Calculated properties

1. CaMgCo2Cu2 in Imm2: r²SCAN site magnetic moment (max.) 1.66 μ_B, magnetization 0.00 T, absolute spin polarisation at the Fermi level 0.00 %, energy by which FM order is favored over the best competing order -34 meV per magnetic atom
2. Cs2Ni2Mo3O12 in P213: r2SCAN+U maximum altermagnetic spin splitting 0.03 eV, mean altermagnetic spin-splitting energy ⟨ΔE⟩ 0.005 eV, energy of the lowest non-altermagnetic order relative to the lowest altermagnetic order 0.0 meV per magnetic atom
3. Ca₂BeO₃ in Cmcm: r²SCAN formation enthalpy -3.00 eV atom⁻¹
4. VSeF2 in P21: r2SCAN+U+rVV10 cell volume per atom 16.2 Å^3/atom
5. KSrLaTi₂ReO₉ in P3m1: r2SCAN+U cell volume per atom 12.1 Å^3/atom
6. Bi₂SnO₆ in P312: r²SCAN G 58 GPa, Young's modulus 152 GPa
7. Ag₂Bi₂O₃ in P4/nmm: r2SCAN+rVV10 cell volume per atom 17.7 Å^3/atom
8. Y₂ZrBi₂Se in P6₃/mmc, (202̄1) slab: r²SCAN (remark: perhaps lowered by a distortion) surface energy γ 0.90 J m-2